Relaxed structures from a DFT study of Sc on Ga's site in InGaAs2 (P-4m2)

They can include metastable forms and reference structures, such as a clean host or a free molecule. Learned potentials proposed many of the starting structures, and made any amorphous part.

A periodic cell (As128Ga63In64Sc), relaxed in HSE06:
256
Lattice="-16.6389 0 11.8529 16.6389 0 11.8529 0 16.6389 -11.8529" pbc="T T T"
As 0 14.552 -10.255
As 2.081 16.507 -7.477
In -0.001 8.316 -5.925
In -4.161 12.479 -5.927
In -0.004 12.472 -5.925
In -4.165 16.637 -5.927
In -0.014 16.615 -5.914
In 4.174 16.615 -5.912
As 0 6.238 -4.327
As -4.161 10.4 -4.332
As -0.002 10.395 -4.329
As 4.16 10.394 -4.329
As -0.01 14.544 -4.318
As 4.17 14.543 -4.317
As -8.316 14.554 -4.336
As -4.162 14.557 -4.332
As 8.32 14.557 -4.331
Ga 2.079 6.236 -2.956
Ga -6.24 10.399 -2.963
Ga -2.083 10.398 -2.963
Ga 2.079 10.397 -2.962
Ga 6.241 10.398 -2.963
Ga -6.239 14.556 -2.964
Ga -2.088 14.552 -2.956
Ga 2.079 14.557 -2.962
Ga 6.247 14.552 -2.955
Ga 10.398 14.556 -2.964
As -2.083 8.321 -1.595
As 2.079 8.319 -1.592
As -6.24 12.478 -1.595
As -2.085 12.475 -1.591
As 2.079 12.478 -1.594
As 6.244 12.475 -1.59
As -10.384 16.628 -1.609
As -6.235 16.637 -1.598
As 10.394 16.637 -1.598
In -0.026 4.175 -0.015
In -8.317 8.321 0.004
In -4.161 8.32 0
In -0.003 8.324 0
In 4.161 8.324 0
In 8.319 8.32 0
In -12.478 12.475 0
In -8.319 12.478 0
In -4.163 12.477 0.004
In -0.002 12.483 -0.002
In 4.16 12.483 -0.001
In 8.322 12.477 0.004
In 12.478 12.479 0.001
In -12.455 16.625 -0.013
In -8.312 16.635 -0.002
In 12.471 16.636 -0.001
As -4.217 2.08 1.588
As -0.132 2.082 1.55
As -8.322 6.239 1.595
As -4.163 6.241 1.595
As -0.001 6.248 1.597
As 4.159 6.248 1.597
As 8.321 6.24 1.595
As -12.48 10.393 1.594
As -8.32 10.4 1.597
As -4.16 10.399 1.597
As -0.001 10.406 1.594
As 4.159 10.406 1.594
As 8.319 10.398 1.597
As 12.478 10.4 1.597
As -12.48 14.551 1.598
As -8.318 14.558 1.595
As -4.158 14.56 1.595
As 0 14.563 1.593
As 4.158 14.563 1.594
As 8.317 14.56 1.595
As 12.476 14.558 1.595
Ga -2.157 2.08 2.953
Sc 2.079 2.079 2.963
Ga -6.243 6.238 2.963
Ga -2.083 6.242 2.963
Ga 6.241 6.241 2.963
Ga 2.079 6.318 2.972
Ga -10.402 10.396 2.963
Ga -6.24 10.399 2.963
Ga -2.079 10.402 2.963
Ga 2.079 10.434 2.96
Ga 6.237 10.401 2.964
Ga 10.398 10.399 2.963
Ga 14.56 10.397 2.963
Ga -14.559 14.481 2.973
Ga -10.397 14.556 2.963
Ga -6.237 14.56 2.963
Ga -2.079 14.561 2.963
Ga 2.079 14.571 2.962
Ga 6.237 14.56 2.963
Ga 10.396 14.56 2.963
Ga 14.557 14.557 2.963
As -2.088 0 4.329
As -6.247 4.16 4.333
As -2.089 4.16 4.328
As 6.247 4.159 4.329
As -10.401 8.317 4.332
As -6.24 8.319 4.329
As -2.082 8.322 4.331
As 6.24 8.321 4.331
As 10.398 8.319 4.329
As 2.079 8.376 4.338
As -14.56 12.422 4.338
As -10.399 12.477 4.331
As -6.241 12.479 4.329
As -2.08 12.481 4.332
As 2.079 12.501 4.334
As 6.238 12.481 4.332
As 10.399 12.479 4.329
As 14.557 12.477 4.331
As 2.079 4.291 4.375
In -12.481 4.159 5.93
In -8.324 4.161 5.928
In -4.165 4.162 5.926
In -0.015 4.185 5.94
In 4.172 4.184 5.939
In 8.323 4.162 5.926
In 12.482 4.161 5.928
In -12.479 8.315 5.928
In -8.318 8.322 5.922
In -4.161 8.32 5.926
In -0.005 8.327 5.928
In 4.162 8.327 5.928
In 8.319 8.32 5.926
In 12.476 8.323 5.922
In -12.476 12.472 5.928
In -8.319 12.479 5.926
In -4.162 12.476 5.922
In -0.001 12.484 5.929
In 4.159 12.484 5.929
In 8.32 12.476 5.923
In -8.315 16.637 5.926
In 8.315 16.637 5.928
As -12.481 2.08 7.526
As -8.319 2.08 7.52
As -4.16 2.08 7.518
As 0.002 2.08 7.508
As 4.157 2.08 7.509
As 8.319 2.08 7.519
As 12.477 2.08 7.521
As -12.481 6.238 7.525
As -8.316 6.244 7.517
As -4.162 6.242 7.521
As 8.32 6.241 7.521
As 12.474 6.245 7.517
As -0.011 6.256 7.536
As 4.169 6.255 7.535
As -8.319 10.399 7.521
As -4.162 10.399 7.521
As -0.002 10.405 7.525
As 4.16 10.404 7.524
As 8.32 10.399 7.521
As -4.165 14.554 7.517
As 0 14.561 7.526
As 4.158 14.561 7.526
Ga -14.56 2.08 8.897
Ga -10.398 2.079 8.888
Ga -6.238 2.079 8.888
Ga -2.077 2.08 8.882
Ga 2.079 2.08 8.882
Ga 6.236 2.079 8.882
Ga 10.397 2.079 8.889
Ga 14.556 2.08 8.888
Ga -10.393 6.247 8.882
Ga -6.24 6.242 8.889
Ga -2.088 6.247 8.897
Ga 2.079 6.242 8.891
Ga 6.246 6.246 8.897
Ga 10.398 6.242 8.889
Ga 14.551 6.247 8.882
Ga -6.241 10.399 8.89
Ga -2.083 10.4 8.89
Ga 2.079 10.401 8.891
Ga 6.241 10.4 8.89
Ga -2.088 14.551 8.882
Ga 2.079 14.562 8.897
Ga 6.246 14.551 8.882
As -10.384 4.169 10.243
As 14.542 4.17 10.244
As -2.097 16.629 10.244
As -2.079 0 10.253
As 2.079 0.001 10.253
As 6.237 0 10.254
As -14.559 4.157 10.271
As -6.235 4.161 10.255
As -2.079 4.159 10.253
As 2.079 4.159 10.253
As 6.237 4.159 10.254
As 10.393 4.161 10.255
As -10.398 8.321 10.258
As -6.241 8.32 10.258
As -2.086 8.324 10.263
As 2.079 8.321 10.259
As 6.244 8.323 10.263
As 10.399 8.32 10.259
As -6.24 12.478 10.259
As -2.083 12.478 10.258
As 2.079 12.479 10.261
As 6.241 12.477 10.258
In 0 0.001 11.849
In 4.159 0.001 11.85
In -12.455 4.174 11.839
In 0 4.159 11.85
In 4.159 4.159 11.85
In -0.025 16.626 11.84
In -4.156 -0.001 11.851
In 8.315 -0.001 11.851
In -8.313 4.163 11.851
In -4.156 4.16 11.851
In 8.315 4.16 11.851
In 12.471 4.164 11.851
In -4.164 8.322 11.857
In -0.003 8.316 11.852
In 4.161 8.316 11.851
In -0.003 12.475 11.853
As -12.348 2.081 13.404
As -8.263 2.08 13.441
As -4.139 2.08 13.445
As 0.005 2.08 13.445
As 4.153 2.08 13.445
As 8.297 2.08 13.445
As -4.158 6.239 13.447
As 0 6.236 13.447
As 4.158 6.236 13.446
As -0.001 10.393 13.447
Ga -10.322 2.079 14.807
Ga -6.205 2.079 14.819
Ga -2.068 2.08 14.817
Ga 2.079 2.079 14.816
Ga 6.226 2.079 14.817
Ga 10.364 2.08 14.819
Ga -6.238 6.238 14.816
Ga -2.079 6.238 14.816
Ga 2.079 6.227 14.815
Ga 6.237 6.237 14.816
Ga 2.079 10.364 14.813
As -10.392 0 16.182
As -6.233 -0.001 16.185
As -2.077 0 16.186
As 2.079 0.005 16.187
As 6.235 0 16.186
As 10.392 -0.001 16.185
As -6.234 4.16 16.185
As -2.077 4.159 16.186
As 2.079 4.154 16.187
As 6.235 4.159 16.186
As -2.08 8.317 16.185
As 2.079 8.298 16.187
In -4.157 -0.001 17.781
In 0 0 17.783
In 4.158 0.001 17.783
In 0 4.16 17.783
As 0 2.08 19.379
As 2.079 0.003 22.124

A periodic cell (As128Ga63In64Sc), relaxed in DD-r2SCAN (8% exact exchange):
256
Lattice="-16.578 0 11.8196 16.578 0 11.8196 0 16.578 -11.8196" pbc="T T T"
As -0.001 14.496 -10.222
As 2.072 16.443 -7.459
In -0.001 8.284 -5.907
In -4.146 12.433 -5.91
In -0.004 12.425 -5.908
In -4.15 16.576 -5.91
In -0.015 16.552 -5.897
In 4.159 16.552 -5.897
As 0 6.215 -4.31
As -4.146 10.361 -4.316
As -0.002 10.356 -4.312
As 4.145 10.356 -4.312
As -8.285 14.501 -4.32
As -4.147 14.504 -4.316
As -0.011 14.489 -4.302
As 4.155 14.489 -4.302
As 8.29 14.504 -4.316
Ga -6.217 10.361 -2.955
Ga -2.075 10.36 -2.954
Ga 2.072 10.359 -2.953
Ga 6.219 10.36 -2.954
Ga -6.216 14.503 -2.955
Ga 2.072 14.503 -2.955
Ga 10.36 14.503 -2.955
Ga 2.072 6.214 -2.945
Ga -2.081 14.498 -2.948
Ga 6.224 14.498 -2.948
As -2.075 8.291 -1.593
As 2.072 8.289 -1.59
As -6.217 12.433 -1.593
As -2.078 12.429 -1.59
As 2.072 12.432 -1.594
As 6.221 12.429 -1.59
As -10.345 16.567 -1.607
In -0.027 4.159 -0.012
In -8.287 8.291 0.004
In -4.146 8.29 0.001
In -0.003 8.294 0.001
In 4.146 8.294 0.001
In 8.289 8.29 0.001
In -12.432 12.428 0.001
In -8.288 12.433 0.001
In -4.148 12.432 0.004
In -0.002 12.438 -0.002
In 4.145 12.438 -0.002
In 8.291 12.432 0.004
In 12.432 12.433 0.001
In -12.408 16.563 -0.012
In -8.281 16.574 -0.001
In 12.424 16.574 -0.001
As -0.135 2.072 1.55
As -4.206 2.072 1.588
As -8.293 6.216 1.594
As -4.148 6.218 1.595
As -0.001 6.226 1.598
As 4.144 6.226 1.598
As 8.292 6.218 1.595
As -12.434 10.353 1.593
As -8.29 10.362 1.597
As -4.145 10.361 1.597
As -0.001 10.369 1.593
As 4.144 10.369 1.593
As 8.288 10.361 1.597
As 12.433 10.362 1.597
As -12.434 14.496 1.598
As -8.286 14.505 1.595
As -4.142 14.507 1.594
As 0.001 14.51 1.592
As 4.143 14.51 1.592
As 8.285 14.507 1.594
As 12.43 14.505 1.595
Ga -2.153 2.072 2.944
Sc 2.072 2.072 2.955
Ga -6.221 6.215 2.955
Ga -2.076 6.22 2.955
Ga 6.219 6.22 2.955
Ga 2.072 6.298 2.966
Ga -10.363 10.357 2.955
Ga -6.217 10.361 2.955
Ga -2.071 10.365 2.955
Ga 2.072 10.399 2.952
Ga 6.215 10.365 2.955
Ga 10.361 10.361 2.955
Ga -14.506 14.425 2.966
Ga -10.359 14.503 2.955
Ga -6.213 14.507 2.955
Ga -2.07 14.508 2.955
Ga 2.072 14.52 2.954
Ga 6.213 14.508 2.955
Ga 10.357 14.507 2.955
Ga 14.502 14.503 2.955
As -2.082 0 4.312
As -6.225 4.145 4.317
As -2.082 4.145 4.312
As 6.226 4.145 4.312
As -10.363 8.286 4.316
As -6.217 8.289 4.313
As -2.074 8.292 4.315
As 2.072 8.35 4.323
As 6.217 8.292 4.315
As 10.36 8.289 4.313
As -14.506 12.373 4.323
As -10.36 12.43 4.315
As -6.218 12.433 4.313
As -2.072 12.437 4.316
As 6.215 12.437 4.316
As 10.361 12.433 4.313
As 14.504 12.43 4.315
As 2.072 12.457 4.319
As 2.072 4.279 4.36
In -12.435 4.144 5.915
In -8.294 4.146 5.912
In -4.15 4.147 5.909
In 8.294 4.147 5.909
In 12.438 4.146 5.912
In -0.015 4.171 5.922
In 4.159 4.171 5.922
In -12.434 8.284 5.913
In -8.288 8.292 5.906
In -4.146 8.29 5.909
In -0.004 8.298 5.911
In 4.148 8.298 5.911
In 8.289 8.29 5.909
In 12.431 8.292 5.906
In -12.43 12.425 5.911
In -8.289 12.433 5.909
In -4.147 12.431 5.906
In -0.001 12.439 5.913
In 4.144 12.439 5.913
In 8.29 12.431 5.906
In -8.284 16.576 5.909
As -12.435 2.072 7.511
As -8.288 2.072 7.504
As -4.145 2.072 7.5
As 0.002 2.072 7.489
As 4.141 2.072 7.489
As 8.289 2.072 7.5
As 12.432 2.072 7.504
As -12.435 6.215 7.51
As -8.286 6.222 7.5
As -4.147 6.219 7.504
As -0.011 6.234 7.517
As 4.155 6.234 7.517
As 8.29 6.219 7.504
As 12.429 6.222 7.5
As -8.289 10.361 7.504
As -4.146 10.361 7.504
As -0.002 10.367 7.507
As 4.145 10.367 7.507
As 8.289 10.361 7.504
As -4.149 14.501 7.5
As 0 14.508 7.51
As 4.143 14.508 7.51
Ga -14.506 2.072 8.875
Ga -10.359 2.072 8.865
Ga -6.215 2.072 8.864
Ga -2.07 2.072 8.856
Ga 2.072 2.072 8.855
Ga 6.213 2.072 8.856
Ga 10.358 2.072 8.864
Ga 14.503 2.072 8.865
Ga -10.354 6.225 8.858
Ga -6.216 6.219 8.864
Ga -2.081 6.224 8.872
Ga 2.072 6.219 8.865
Ga 6.224 6.224 8.872
Ga 10.36 6.219 8.864
Ga 14.498 6.225 8.858
Ga -6.217 10.361 8.865
Ga -2.075 10.362 8.866
Ga 2.072 10.364 8.866
Ga 6.219 10.362 8.866
Ga -2.08 14.498 8.858
Ga 2.072 14.509 8.874
Ga 6.224 14.498 8.858
As -6.211 -0.001 10.222
As -2.071 0.001 10.22
As 2.072 0.001 10.219
As 6.214 0.001 10.22
As 10.355 -0.001 10.222
As -14.506 4.142 10.241
As -6.211 4.146 10.222
As -2.071 4.144 10.22
As 2.072 4.143 10.219
As 6.214 4.144 10.22
As 10.355 4.146 10.222
As -10.345 4.155 10.212
As 14.488 4.155 10.212
As -10.36 8.291 10.226
As -6.217 8.29 10.226
As -2.078 8.293 10.23
As 2.072 8.29 10.226
As 6.221 8.293 10.23
As 10.361 8.29 10.226
As -6.217 12.433 10.226
As -2.075 12.432 10.226
As 2.072 12.433 10.23
As 6.218 12.432 10.226
As -2.09 16.567 10.212
In -4.14 0 11.817
In 0 0.001 11.815
In 4.143 0.001 11.815
In 8.283 0 11.817
In -8.281 4.148 11.819
In -4.14 4.145 11.817
In 0 4.143 11.815
In 4.143 4.143 11.815
In 8.283 4.145 11.817
In 12.424 4.148 11.819
In -12.408 4.159 11.807
In -4.148 8.291 11.824
In -0.002 8.284 11.818
In 4.145 8.284 11.818
In -0.003 12.428 11.821
In -0.027 16.563 11.807
As -12.299 2.072 13.37
As -8.229 2.072 13.407
As -4.121 2.072 13.411
As 0.006 2.072 13.41
As 4.137 2.072 13.41
As 8.265 2.072 13.411
As -4.142 6.216 13.414
As 0.001 6.212 13.412
As 4.143 6.212 13.412
As -0.001 10.353 13.413
Ga -10.281 2.072 14.764
Ga -6.179 2.072 14.778
Ga -2.058 2.072 14.776
Ga 2.072 2.072 14.775
Ga 6.202 2.072 14.776
Ga 10.323 2.072 14.778
Ga -6.213 6.215 14.774
Ga -2.07 6.214 14.775
Ga 2.072 6.202 14.774
Ga 6.213 6.214 14.775
Ga 2.072 10.323 14.772
Ga -2.071 10.357 14.775
As -10.352 0 16.132
As -6.209 0 16.137
As -2.068 0.001 16.137
As 2.072 0.007 16.139
As 6.212 0.001 16.137
As 10.353 0 16.137
As -6.209 4.145 16.137
As -2.068 4.143 16.137
As 2.072 4.138 16.139
As 6.212 4.143 16.137
As -2.072 8.286 16.136
As 2.072 8.265 16.138
In -4.14 -0.001 17.732
In 0.001 0.001 17.735
In 4.143 0.001 17.735
In 8.284 -0.001 17.732
In 0.001 4.144 17.735
As 0.001 2.072 19.331
As 2.072 0.003 22.06

A periodic cell (As128Ga63In64Sc), relaxed in r2SCAN:
256
Lattice="-16.6121 0 11.8449 16.6121 0 11.8449 0 16.6121 -11.8449" pbc="T T T"
As 0 14.527 -10.242
As 2.076 16.479 -7.479
In -0.001 8.301 -5.92
In -4.154 12.458 -5.923
In -0.004 12.45 -5.921
In -4.159 16.61 -5.923
In -0.015 16.586 -5.911
In 4.167 16.586 -5.911
As 0 6.227 -4.318
As -4.154 10.383 -4.324
As -0.002 10.377 -4.32
As 4.154 10.377 -4.32
As -8.303 14.531 -4.328
As -4.155 14.534 -4.324
As -0.011 14.519 -4.311
As 4.163 14.519 -4.311
As 8.307 14.534 -4.324
Ga 2.076 6.226 -2.951
Ga -6.23 10.383 -2.961
Ga -2.079 10.382 -2.96
Ga 2.076 10.38 -2.96
Ga 6.231 10.381 -2.96
Ga -6.229 14.533 -2.962
Ga -2.085 14.529 -2.954
Ga 2.076 14.533 -2.961
Ga 6.237 14.529 -2.954
Ga 10.381 14.533 -2.962
As -2.079 8.308 -1.598
As 2.076 8.307 -1.594
As -6.23 12.458 -1.598
As -2.082 12.455 -1.594
As 2.076 12.458 -1.598
As 6.234 12.455 -1.594
As -10.366 16.602 -1.611
In -0.027 4.167 -0.011
In -8.304 8.308 0.004
In -4.155 8.307 0.001
In -0.003 8.311 0.001
In 4.155 8.311 0.001
In 8.307 8.307 0.001
In -12.457 12.454 0.001
In -8.306 12.458 0.001
In -4.156 12.457 0.004
In -0.002 12.464 -0.002
In 4.154 12.464 -0.002
In 8.308 12.457 0.004
In 12.458 12.458 0.001
In -12.433 16.598 -0.011
In -8.298 16.608 -0.001
In 12.45 16.608 -0.001
In 16.586 16.598 -0.011
As -4.215 2.077 1.592
As -0.134 2.077 1.557
As -8.31 6.228 1.598
As -4.157 6.231 1.599
As 0 6.239 1.602
As 4.152 6.239 1.602
As 8.309 6.231 1.6
As -12.459 10.375 1.598
As -8.307 10.383 1.601
As -4.154 10.382 1.601
As -0.001 10.391 1.598
As 4.153 10.391 1.598
As 8.306 10.382 1.601
As 12.459 10.383 1.601
As -12.46 14.526 1.602
As -8.303 14.534 1.599
As -4.15 14.537 1.598
As 0.001 14.54 1.597
As 4.151 14.54 1.597
As 8.302 14.537 1.598
As 12.455 14.534 1.599
Ga -2.158 2.077 2.95
Sc 2.076 2.077 2.961
Ga -6.234 6.228 2.961
Ga -2.08 6.233 2.961
Ga 6.232 6.233 2.961
Ga 2.076 6.311 2.973
Ga -10.385 10.379 2.962
Ga -6.23 10.383 2.961
Ga -2.075 10.387 2.962
Ga 2.076 10.421 2.958
Ga 6.227 10.387 2.962
Ga 10.382 10.383 2.961
Ga -14.536 14.455 2.973
Ga -10.38 14.533 2.961
Ga -6.226 14.537 2.961
Ga -2.074 14.538 2.961
Ga 6.226 14.538 2.961
Ga 10.378 14.537 2.961
Ga 14.532 14.533 2.961
Ga 2.076 14.55 2.961
As -2.086 0 4.32
As -6.238 4.153 4.325
As -2.086 4.153 4.32
As 6.238 4.153 4.32
As -10.384 8.303 4.325
As -6.23 8.306 4.322
As -2.078 8.309 4.323
As 6.23 8.309 4.323
As 10.382 8.306 4.322
As 2.076 8.367 4.331
As -14.536 12.398 4.331
As -10.382 12.456 4.323
As -6.231 12.459 4.322
As -2.076 12.462 4.325
As 2.076 12.483 4.327
As 6.228 12.462 4.325
As 10.383 12.459 4.322
As 14.534 12.456 4.323
As 2.076 4.286 4.366
In -12.461 4.152 5.928
In -8.311 4.155 5.925
In -4.159 4.155 5.922
In -0.015 4.179 5.934
In 4.167 4.179 5.934
In 8.311 4.155 5.922
In 12.463 4.155 5.925
In -12.459 8.301 5.925
In -8.305 8.309 5.919
In -4.154 8.307 5.922
In -0.004 8.315 5.924
In 4.156 8.315 5.924
In 8.306 8.307 5.922
In 12.457 8.309 5.919
In -12.456 12.45 5.924
In -8.306 12.458 5.922
In -4.155 12.456 5.919
In -0.001 12.465 5.925
In 4.153 12.465 5.925
In 8.307 12.456 5.919
In -8.301 16.61 5.922
As -12.461 2.077 7.528
As -8.306 2.077 7.521
As -4.154 2.077 7.517
As 0.002 2.077 7.505
As 4.15 2.077 7.505
As 8.306 2.077 7.517
As 12.458 2.077 7.521
As -12.461 6.227 7.527
As -8.303 6.235 7.517
As -4.155 6.232 7.521
As -0.011 6.247 7.534
As 4.163 6.247 7.534
As 8.307 6.232 7.521
As 12.455 6.235 7.517
As -8.306 10.383 7.521
As -4.155 10.383 7.521
As -0.002 10.388 7.525
As 4.154 10.388 7.524
As 8.306 10.383 7.521
As -4.157 14.531 7.517
As 0 14.538 7.527
As 4.152 14.538 7.527
Ga -14.536 2.077 8.894
Ga -10.381 2.076 8.884
Ga -6.228 2.077 8.883
Ga -2.074 2.077 8.874
Ga 2.076 2.077 8.873
Ga 6.226 2.077 8.874
Ga 10.38 2.077 8.883
Ga 14.533 2.076 8.884
Ga -10.376 6.237 8.877
Ga -6.229 6.232 8.883
Ga -2.085 6.237 8.891
Ga 2.076 6.232 8.884
Ga 6.237 6.237 8.891
Ga 10.381 6.232 8.883
Ga 14.528 6.237 8.877
Ga -6.23 10.383 8.884
Ga -2.079 10.384 8.885
Ga 2.076 10.385 8.885
Ga 6.231 10.384 8.885
Ga -2.084 14.528 8.877
Ga 2.076 14.539 8.894
Ga 6.236 14.528 8.877
As -6.224 -0.001 10.243
As -2.075 0.001 10.24
As 2.076 0.001 10.239
As 6.227 0.001 10.24
As 10.376 -0.001 10.243
As -10.366 4.164 10.234
As -6.224 4.154 10.243
As -2.075 4.152 10.24
As 2.076 4.152 10.239
As 6.227 4.152 10.24
As 10.376 4.155 10.243
As 14.518 4.164 10.234
As -10.381 8.308 10.247
As -6.23 8.307 10.247
As 2.076 8.307 10.247
As 10.382 8.307 10.247
As -6.23 12.458 10.247
As -2.079 12.457 10.247
As 6.231 12.457 10.247
As -2.094 16.602 10.234
As -14.536 4.15 10.262
As -2.082 8.31 10.251
As 6.234 8.31 10.251
As 2.076 12.459 10.25
In -4.148 0 11.842
In 0 0.001 11.84
In 4.152 0.001 11.84
In 8.3 0 11.842
In -12.433 4.167 11.833
In -8.298 4.157 11.844
In -4.148 4.153 11.842
In 0 4.152 11.84
In 4.152 4.152 11.84
In 8.3 4.153 11.842
In 12.45 4.157 11.844
In -4.156 8.308 11.849
In -0.002 8.301 11.843
In 4.154 8.301 11.843
In -0.003 12.454 11.846
As -12.326 2.077 13.401
As -8.245 2.077 13.437
As -4.129 2.077 13.441
As 0.006 2.077 13.44
As 4.146 2.077 13.44
As 8.282 2.077 13.441
As -4.15 6.228 13.443
As 0.001 6.225 13.442
As 4.151 6.225 13.442
As -0.001 10.375 13.442
Ga -10.302 2.076 14.795
Ga -6.192 2.077 14.809
Ga -2.062 2.077 14.807
Ga 2.076 2.077 14.806
Ga 6.214 2.076 14.807
Ga 10.344 2.077 14.809
Ga -6.226 6.228 14.806
Ga -2.074 6.227 14.806
Ga 2.076 6.215 14.805
Ga 6.226 6.227 14.806
Ga 2.076 10.345 14.803
Ga -2.075 10.379 14.807
As -10.374 0 16.165
As -6.222 0 16.17
As -2.072 0.001 16.171
As 2.076 0.007 16.173
As 6.224 0.001 16.171
As 10.374 0 16.17
As 2.076 4.146 16.173
As -6.222 4.153 16.17
As -2.072 4.152 16.171
As 6.224 4.152 16.171
As -2.076 8.303 16.169
As 2.076 8.282 16.172
In -4.149 -0.001 17.77
In 0.001 0.001 17.773
In 4.151 0.001 17.773
In 8.301 -0.001 17.769
In 0.001 4.152 17.773
As 0.001 2.077 19.373
As 2.076 0.003 22.107
